Calculated properties

## TS1 structure for attack of H3PO4 on WO2(OH)-OWO2OH (a molecular model of WO3) leading to W–O cleavage in water, 6 further explicit waters, etchant at 1 mol/L, a path on which the metal first binds the new group; at this point: W-O forms
B3LYP-D4/C-PCM results
W-O distance (bond to the leaving group): 1.882 Å
magnitude of the imaginary frequency: 75 cm-1
W-O distance (forming bond): 3.029 Å
angle between the forming bond and the bond to the leaving group: 79 degrees

## vapor-phase protolysis WO2Cl2 + CH3CH(CH3)OH -> WO2(CH3CH(CH3)O)Cl + HCl
ωB97X-D3(BJ) results
W-O distance (new bond in the first product): 1.85 Å
W-O Mayer bond order (new bond in the first product): 1.11
Hirshfeld charge on the W in the first product: 0.82 e
H-Cl distance (new bond in the second product): 1.28 Å
H-Cl Mayer bond order (new bond in the second product): 0.99

## WO2(OH)Cl + H2O → WO2(OH)2 + HCl (gas-phase protonolysis)
ωB97X-D3(BJ) results
W-O distance (new bond in the first product): 1.88 Å
W-O Mayer bond order (new bond in the first product): 1.07
Hirshfeld charge on the W in the first product: 0.91 e
H-Cl distance (new bond in the second product): 1.28 Å
H-Cl Mayer bond order (new bond in the second product): 0.99